hydroxylated wurtzite ZnO(0001) surface with 5.6 OH per nm² in bridge sites, surface Zn atom (bonded to 4 O; 1.1 Å below the adsorbate-free surface's top heavy atom; one of 3 alike) beside reacted AlCl3 (split into AlCl2 (on O and Zn) and Cl (on Zn)), coverage 0.92 per nm² by r2SCAN ΔSCF on r2SCAN+rVV10 geometries (remark: its lab check passed, but had no case like this; the slab has an unscreened polarization field; other products may be lower) => Zn 2p3/2 core-level shift from the substrate line (final-state part only) 0.30 eV